Computed values

[r2SCAN+rVV10 with HSE06 band edges] F-43m CdSe(110) on Fm-3m TmN(100) (remark: 4f levels left out): valence offset (film less substrate) = -0.863 eV, conduction offset (film less substrate) = -0.408 eV
[r2SCAN+rVV10 with HSE06 band edges] Fm-3m PbSe(111) on R-3m TlSbTe2(0001): valence offset (film less substrate) = -0.310 eV, conduction offset (film less substrate) = -0.111 eV
[r2SCAN+rVV10 with HSE06 band edges] P-3m1 HfS2(0001) on P-4m2 InGaP2(100) [zincblende (110)]: valence offset (film less substrate) = -1.29 eV, conduction offset (film less substrate) = -1.22 eV
[r2SCAN+rVV10 with HSE06 band edges] I4/mmm Ba2SnO4(001) on P4mm BaTiO3(110), fit 3: valence offset (film less substrate) = 1.08 eV, conduction offset (film less substrate) = 2.22 eV
[r2SCAN+rVV10 with HSE06 band edges] PbSe(110)/tetragonal GeO2(110) stack, coincidence cell 2: valence offset (film less substrate) = 3.17 eV, conduction offset (film less substrate) = -0.267 eV
[r2SCAN+rVV10 with HSE06 band edges] BaSb2O6(10-11)/trigonal SiO2(10-10) stack: valence offset (film less substrate) = 0.127 eV, conduction offset (film less substrate) = -2.87 eV
[r2SCAN+rVV10 with HSE06 band edges] Fm-3m ThO2(110) on R-3m SrCN2(01-12): valence offset (film less substrate) = -1.59 eV, conduction offset (film less substrate) = 0.0314 eV
[r2SCAN+rVV10 with HSE06 band edges] ferroelectric orthorhombic HfO2(100)/ZrGeO4(001) stack: valence offset (film less substrate) = 0.453 eV, conduction offset (film less substrate) = 0.671 eV